Task: estimate the r2SCAN + SOC result for mobile electrons in HgCu₂SiTe₂Se₂ in C2 (remark: The undoped crystal's own electrons and holes change the coefficient by 10 μV/K or more up to 10¹⁸ per cm³ at 600 K and up to 10¹⁹ at 900 K, and the second set's often at heavier doping and lower temperature too. Those values hang on the gap, and on giving electrons and holes the same relaxation time. r2SCAN usually makes a gap too narrow. HSE06 gives these bands a gap of 0.76 eV).
Answer: highest power factor over relaxation time (with a coefficient of at least 100 microvolt per K, 300 K) 3.9 ×10¹⁰ W/(m K² s)

Task: estimate the HSE06 + SOC result for electrons in RbNaMgP2O7 in Cmc21.
Answer: Seebeck coefficient at 300 K (doping 1e+18 per cm³) -418 μV/K, Seebeck coefficient at 300 K (doping 1e+19 per cm³) -226 μV/K and Seebeck coefficient at 300 K (doping 1e+20 per cm³) -75 μV/K

Task: estimate the r2SCAN+rVV10 result for BiGeTe₃ in P3̄1m (at T = 600 K).
Answer: frequency below which heat is carried (50%) 22 cm-1 and frequency below which heat is carried (90%) 55 cm-1

Q: What does PBEsol+U give for Nb₃O₅ in Cc (remark: without LO-TO splitting)?
A: The highest zone-center phonon frequency is 728 cm-1.

Task: estimate the DFT-r2SCAN result for Cs₃N₄H₁₂F₃ in I4̄3d.
Answer: highest phonon frequency 3436 cm-1, mean phonon frequency 1059 cm-1, Debye temperature of the mean phonon frequency 2032 K, widest phonon gap 1556 cm-1, zero point energy 197.0 meV/atom and isochoric specific heat at 298 K 0.568 J/(g K)

Q: What does r2SCAN+rVV10 give for Al₂MnTe₄ in I4̄ (at T = 600 K)?
A: The frequency below which heat is carried in 100 nm grains (50%) is 38 cm-1 and the frequency below which heat is carried in 100 nm grains (90%) is 78 cm-1.

Task: estimate the r2SCAN + SOC result for mobile electrons in AgLaBaSeS₂ in Cmcm.
Answer: highest power factor over relaxation time (300 K) 4.8 ×10¹⁰ W/(m K² s), highest power factor over relaxation time (600 K) 13 ×10¹⁰ W/(m K² s) and highest power factor over relaxation time (900 K) 21 ×10¹⁰ W/(m K² s)

Task: estimate the HSE06 + SOC result for mobile electrons in double perovskite ScCa₂SbO₆.
Answer: Seebeck coefficient at 300 K (doping 1e+18 per cm³) -469 μV/K, Seebeck coefficient at 300 K (doping 1e+19 per cm³) -277 μV/K, Seebeck coefficient at 300 K (doping 1e+20 per cm³) -132 μV/K and Seebeck coefficient at 300 K (doping 1e+21 per cm³) -50 μV/K

Q: What does r2SCAN+rVV10 give for NaCsPH in P3m1?
A: The rms displacement along one axis at 0 K (Cs) is 0.052 Å, the rms displacement along one axis at 0 K (Na) is 0.077 Å, the rms displacement along one axis at 0 K (P) is 0.067 Å and the rms displacement along one axis at 0 K (H) is 0.182 Å.

Task: estimate the r2SCAN+rVV10 result for Nb₃SeI₃Br₄ in P3m1 (at T = 300 K).
Answer: frequency below which heat is carried in 100 nm grains (50%) 39 cm-1 and frequency below which heat is carried in 100 nm grains (90%) 81 cm-1

Task: estimate the DFT-r2SCAN result for OsSbS in P2₁/c.
Answer: mean phonon frequency (Os) 162 cm-1, mean phonon frequency (Sb) 168 cm-1 and mean phonon frequency (S) 341 cm-1

Q: What does DFT-r2SCAN give for Ni₄Pr₃Ge₄ in Immm?
A: The phonon energy below which half of the resistivity at 77 K lies is 11 meV.

Task: estimate the r2SCAN and r2SCAN+rVV10 result for ZrAg₄Se₄ in I4̄2m.
Answer: largest Pockels coefficient 1.20 pm/V, largest n3r 21.8 pm/V and largest n3r over the permittivity along the field 2.52 pm/V

Q: What does r2SCAN+rVV10 and r2SCAN give for CdGaSbSe in R3m?
A: The elastic constant (C11) is 92.3 GPa, the elastic constant (C12) is 36.0 GPa, the elastic constant (C13) is 32.3 GPa, the elastic constant (C33) is 105 GPa, the elastic constant (C44) is 19.9 GPa and the elastic constant (C14) is -7.7 GPa.

Task: estimate the r2SCAN+rVV10 result for HgCsAsS₃ in P2₁/c (at T = 300 K).
Answer: lattice thermal conductivity (a) 0.37 W/(m K), lattice thermal conductivity (b) 0.56 W/(m K) and lattice thermal conductivity (c) 0.49 W/(m K)

Task: estimate the r2SCAN+rVV10 result for Sn₂Sr₅P₆ in Pbam (at T = 600 K).
Answer: frequency below which heat is carried (50%) 48 cm-1 and frequency below which heat is carried (90%) 113 cm-1